First-principles data

r2SCAN run on ordered Mg2Si0.5Ge0.5O4 [P3m1] finished: effective mass of electrons = 0.43 m₀
HISS run on CdHg2ZnTe4 [Pm] finished: effective mass of electrons = 0.08 m₀
vdW-DF run on Ca2LaNbO6 [I4/m] finished: effective mass of electrons = 0.95 m₀
r²SCAN+rVV10 run on Cs2Hg3Ti2S8 [P-1] finished: effective mass of electrons = 1.72 m₀
rev-vdW-DF2 run on Rb2SrCd2S4 [C2/m] finished: effective mass of electrons = 0.26 m₀
HSEsol run on SrSnS3 [C2/m] finished: effective mass of electrons = 0.65 m₀
r²SCAN+rVV10 run on C2BrNO [P-1] finished: effective mass of electrons = 4.44 m₀
HSE06 run on Ga3Al3Sb4As2 [P3m1] finished: effective mass of electrons = 0.12 m₀
PBEsol run on Ca2Bi2AlBO8 [Cm] (remark: doubtful) finished: effective mass of electrons = 0.92 m₀
TASK run on YCuSe2 [R-3m] finished: effective mass of electrons = 0.75 m₀
PBEsol run on CsCaIrH6 [F-43m] finished: effective mass of electrons = 0.98 m₀
HLE16 run on Ca3S2Se [P-3m1] finished: effective mass of electrons = 0.59 m₀
LDA run on RbNa5H6 [P-62m] finished: effective mass of electrons = 0.53 m₀
r2SCAN run on Ca2SrSn2O7 [I4/mmm] finished: effective mass of electrons = 0.36 m₀
r2SCAN run on In2Ga3P3As2 [R3m] finished: effective mass of electrons = 0.07 m₀
LDA run on ordered NaAl0.5Ga0.5S2 [I-4] finished: effective mass of electrons = 0.28 m₀